Task: estimate the r²SCAN+rVV10 result for the reaction O-H* + Hf(MeCp)2Me2 → O-Hf(MeCp)Me2* + MeCpH (Hf(MeCp)2Me2 = dimethylbis(methylcyclopentadienyl)hafnium) on amorphous HfO2 with 6.7 OH per nm² (1.19 nm² cell) (remark: not checked against measurements; one patch of a glass that a learned potential made).
Answer: ΔE_rxn (separated reactants → adsorbed products) -1.14 eV, net reaction energy with reactants and products at infinite separation -0.40 eV and by-product desorption energy 0.74 eV

Task: estimate the optB88-vdW//rev-vdW-DF2 result for the reaction IrF2* + H* → IrF* + HF* on Ir(211) precovered with 3.7 N per nm² (1.09 nm² cell) (remark: this method puts whole depositions too far uphill; an adsorbed state may be short-lived).
Answer: energy of reaction with all species adsorbed separately -0.40 eV

Q: What does HSE06-D3(BJ)//r²SCAN+rVV10 give for the reaction RuO4 → RuO3* + O* (with further changes of bonds, opening one of the surface's Si-Si bonds, with one of its O inserted into a bond of the surface) on H-terminated Si(100)-(2×1), one H per surface dimer atom (1.18 nm² cell) (remark: not checked against measurements; other bonds change too; the path was followed in a higher electronic state)?
A: The ΔE_rxn (separated reactants → adsorbed products) is -5.68 eV.

Q: What does rev-vdW-DF2 give for MoO2Br* → MoO2* + Br* on Mo(110) (remark: this method puts whole depositions too far uphill)?
A: The energy of reaction with all species adsorbed separately is -0.55 eV.